crystal & space group & method & result \\
\hline
Na$_3$ThPu$_2$Se$_6$ (sodium thorium plutonium selenide) & C2/m & r²SCAN+rVV10 & number of electrons in occupied 4p states per Se atom 4.7; Se 4p-band center vs. E$_F$ (occupied states) -3.73 eV \\
BaSbF & P2$_1$/m & r²SCAN+rVV10 & number of electrons in occupied 5p states per Ba atom 6.0; Ba 5p-band center vs. E$_F$ (occupied states) -14.15 eV; number of electrons in occupied 5s states per Sb atom 1.8; Sb 5s-band center vs. E$_F$ (occupied states) -9.17 eV; number of electrons in occupied 5p states per Sb atom 3.8; Sb 5p-band center vs. E$_F$ (occupied states) -2.44 eV \\
C$_7$H$_9$Cl$_2$GaN & C2/m & r²SCAN+rVV10 & number of electrons in occupied 2p states per N atom 3.3; barycentre of the filled part of the N 2p band referenced to the valence band edge E$_v$ -4.90 eV; number of electrons in occupied 1s states per H atom 0.7; barycentre of the filled part of the H 1s band referenced to the valence band edge E$_v$ -4.82 eV; number of electrons in occupied 4s states per Ga atom 1.0; barycentre of the filled part of the Ga 4s band referenced to the valence band edge E$_v$ -5.96 eV \\
BaSrAu2Sb2 & P-3m1 & r²SCAN+rVV10 & number of electrons in occupied 5p states per Ba atom 6.0; Ba 5p-band center vs. E$_F$ (occupied states) -14.25 eV; number of electrons in occupied 5d states per Au atom 9.8; Au 5d-band center vs. E$_F$ (occupied states) -5.16 eV; number of electrons in occupied 5s states per Sb atom 1.7; Sb 5s-band center vs. E$_F$ (occupied states) -9.90 eV \\
RbEuPS4 & P21/m & r²SCAN+rVV10 & number of electrons in occupied 4p states per Rb atom 6.0; barycentre of the filled part of the Rb 4p band referenced to the valence band edge E$_v$ -12.47 eV; number of electrons in occupied 5d states per Eu atom 1.3; number of electrons in occupied 4f states per Eu atom 6.9; barycentre of the filled part of the Eu 4f band referenced to the valence band edge E$_v$ -0.11 eV; number of electrons in occupied 3p states per P atom 2.8 \\
intermetallic Y$_5$Ir$_4$Au & P4/mmm & r2SCAN meta-GGA & number of electrons in occupied 4d states per Y atom 2.1; Y 4d-band center vs. E$_F$ (occupied states) -2.83 eV; number of electrons in occupied 5d states per Ir atom 8.1; Ir 5d-band center vs. E$_F$ (occupied states) -2.56 eV; number of electrons in occupied 5d states per Au atom 9.6; Au 5d-band center vs. E$_F$ (occupied states) -5.08 eV \\
YbNiGa4 & Cmcm & r2SCAN meta-GGA & number of electrons in occupied 4s states per Ga atom 1.0; Ga 4s-band center vs. E$_F$ (occupied states) -6.50 eV; number of electrons in occupied 4p states per Ga atom 2.0; Ga 4p-band center vs. E$_F$ (occupied states) -3.62 eV \\
CrLi$_3$O$_4$Cl & P4/nmm & r2SCAN meta-GGA & number of electrons in occupied 3d states per Cr atom 3.9; barycentre of the filled part of the Cr 3d band referenced to the valence band edge E$_v$ -3.61 eV; number of electrons in occupied 3p states per Cl atom 5.7; barycentre of the filled part of the Cl 3p band referenced to the valence band edge E$_v$ -1.18 eV; number of electrons in occupied 2p states per O atom 4.8; barycentre of the filled part of the O 2p band referenced to the valence band edge E$_v$ -1.99 eV \\
La$_3$GeBi & Cmcm & r²SCAN+rVV10 & number of electrons in occupied 4p states per Ge atom 2.9; Ge 4p-band center vs. E$_F$ (occupied states) -1.65 eV; number of electrons in occupied 6s states per Bi atom 1.6; Bi 6s-band center vs. E$_F$ (occupied states) -10.79 eV; number of electrons in occupied 6p states per Bi atom 3.7; Bi 6p-band center vs. E$_F$ (occupied states) -2.36 eV \\
intermetallic La$_4$MgNi$_2$ & Cc & r2SCAN meta-GGA & number of electrons in occupied 5d states per La atom 2.5; La 5d-band center vs. E$_F$ (occupied states) -1.51 eV; number of electrons in occupied 4f states per La atom 0.2; La 4f-band center vs. E$_F$ (occupied states) -1.36 eV; number of electrons in occupied 3d states per Ni atom 8.8; Ni 3d-band center vs. E$_F$ (occupied states) -2.03 eV \\
NdZnB5O10 & P21/c & r2SCAN meta-GGA & number of electrons in occupied 5d states per Nd atom 1.1; barycentre of the filled part of the Nd 5d band referenced to the valence band edge E$_v$ -2.87 eV; number of electrons in occupied 3d states per Zn atom 10; barycentre of the filled part of the Zn 3d band referenced to the valence band edge E$_v$ -3.96 eV; number of electrons in occupied 2p states per B atom 1.1; barycentre of the filled part of the B 2p band referenced to the valence band edge E$_v$ -5.21 eV \\
intermetallic PdCu$_4$Ga$_4$ & I4/mmm & r2SCAN meta-GGA & number of electrons in occupied 4d states per Pd atom 9.4; Pd 4d-band center vs. E$_F$ (occupied states) -3.67 eV; number of electrons in occupied 3d states per Cu atom 9.7; Cu 3d-band center vs. E$_F$ (occupied states) -3.46 eV; number of electrons in occupied 4s states per Ga atom 1.2; Ga 4s-band center vs. E$_F$ (occupied states) -6.84 eV \\
Co$_2$Ca$_2$As$_2$N & C2/m & r2SCAN meta-GGA & number of electrons in occupied 3d states per Co atom 7.7; Co 3d-band center vs. E$_F$ (occupied states) -2.78 eV; number of electrons in occupied 4s states per As atom 1.7; As 4s-band center vs. E$_F$ (occupied states) -11.62 eV; number of electrons in occupied 4p states per As atom 4.2; As 4p-band center vs. E$_F$ (occupied states) -3.58 eV \\
C$_{16}$H$_{12}$ClFO$_2$S & P-1 & r²SCAN+rVV10 & number of electrons in occupied 3p states per S atom 2.8; barycentre of the filled part of the S 3p band referenced to the valence band edge E$_v$ -5.24 eV; number of electrons in occupied 3p states per Cl atom 5.1; barycentre of the filled part of the Cl 3p band referenced to the valence band edge E$_v$ -3.31 eV; number of electrons in occupied 2p states per F atom 5.3; barycentre of the filled part of the F 2p band referenced to the valence band edge E$_v$ -6.28 eV \\
C$_{13}$H$_{12}$ClN$_3$O$_4$ & C2/c & r²SCAN+rVV10 & number of electrons in occupied 2p states per N atom 3.8; barycentre of the filled part of the N 2p band referenced to the valence band edge E$_v$ -6.17 eV; number of electrons in occupied 3p states per Cl atom 1.4; barycentre of the filled part of the Cl 3p band referenced to the valence band edge E$_v$ -9.03 eV \\
InIrSe3 & C2 & r²SCAN+rVV10 & number of electrons in occupied 5s states per In atom 1.1; barycentre of the filled part of the In 5s band referenced to the valence band edge E$_v$ -5.29 eV; number of electrons in occupied 5p states per In atom 1.5; number of electrons in occupied 5d states per Ir atom 7.7; barycentre of the filled part of the Ir 5d band referenced to the valence band edge E$_v$ -2.49 eV; number of electrons in occupied 4p states per Se atom 4.4 \\